Calculated properties

[r2SCAN] alpha-Al2O3, Hf-Y pair (Hf_Al–Y_Al), minimum-energy configuration at every charge state (remark: not checked against measurements): defect relaxation volume in charge state +1 at EF = E_VBM = 23.1 Å³, Ω_rel for q = +1 with EF at the conduction-band minimum = 31.1 Å³, slope of defect formation energy vs. (001) biaxial tensile strain, charge state +1, Fermi level at VBM = -646 meV/%, strain sensitivity of the charged-state formation energy at the VBM, q = +1, uniaxial tensile stress along [100], signed per unit tensile strain = -228 meV/%
[DD-r2SCAN] AlN, Ca-Mg pair (Ca_Al–Mg_Al), minimum-energy configuration at every charge state (remark: not checked against measurements): defect relaxation volume in charge state -1 at EF = E_VBM = 16.7 Å³, Ω_rel for q = -1 with EF at the conduction-band minimum = 9.7 Å³, slope of defect formation energy vs. (001) biaxial tensile strain, charge state -1, Fermi level at VBM = -537 meV/%, lowest slope of formation energy vs. tensile strain among defect orientations, uniaxial stress along [100], charge -1, Fermi level at the valence band maximum = -192 meV/%, upper limit over orientations of the formation energy vs. tensile strain slope, uniaxial stress along [100], charge -1, Fermi energy at the valence band edge = -191 meV/%